First-principles data

GGA-PBEsol predicts that ordered Mg₀.₅Zn₀.₅Se in #26 has a mh* (harmonic average over directions) of 0.379 mₑ.
optB88-vdW gives LiF₅ in #141 a calculated min. direct gap of 0.930 eV.
HISS gives VPbO₂ in #166 a magnetic moment per atom of 0.49 μB/atom.
HSE06@PBE predicts that 2H-LiTaS₂ (-1.5% strain applied along the [1-100] axis) has a calculated E_gap of 1.09 eV.
PET-OMat-S (machine-learned potential) gives La₃TiO₄Cl₅ in #62 (under biaxial strain of -3% in the (100) plane) a mean atomic volume of 19.3 A^3/atom.
r²SCAN predicts that HfMo₅ in #65 (at the lattice parameters of VMo₅) has a bulk modulus K of 312 GPa.
rVV10 gives TaWSSe₃ in #164 (pressurized to 8 GPa) a bulk modulus K of 99 GPa.
LDA gives RbKCdTe in #216 a mh* (harmonic average over directions) of 0.375 mₑ, an arithmetic mean of the Voigt and Reuss shear moduli of 10.28 GPa, a Young's modulus E in the Hill approximation of 26.17 GPa, a second-order elastic constant C11 of 27.10 GPa and a second-order elastic constant C12 of 15.25 GPa.
BEEF-vdW gives FeCoPd₄Ni₁₀ in #12 a magnetic moment per atom of 0.73 μB/atom.
WC gives Mg4STe3 in P3m1 a calculated min. direct gap of 1.816 eV.
TASK gives ordered In₀.₅Ga₀.₅BN₂ in #121 an average electron effective mass of 0.29 mₑ.
r²SCAN gives Al₄ZrTi₂O₁₂ in #148 a mean atomic volume of 9.8 A^3/atom.